DFT results

Calculations on the etch step *WO + *O → WO2(g) (the W is an adatom, and takes O from the terrace) on W(110) at a terrace loading of 3.5 O/nm² (1.13 nm² surface cell) with r2SCAN+rVV10 (remark: not checked against measurements) yield a reaction energy with the separated products as the final state of 6.39 eV, a reaction energy to the adsorbed products, before desorption of 0.22 eV, an E_des of the gaseous product of 6.18 eV, a ΔEr to the lowest-energy adsorbed product found of -0.49 eV and a negative of the adsorption energy of the gaseous product in its most stable adsorbed form found of 6.89 eV. Calculations on the surface reaction AlH3Cl* → AlH2Cl* + H* on the Al-terminated γ-TiAl(110) surface with optB88-vdW//rev-vdW-DF2 (remark: this method puts whole depositions too far uphill; a bond is so stretched that an adsorbate may be little more than its pieces) yield an energy change of the surface reaction, each species adsorbed on its own of -0.25 eV.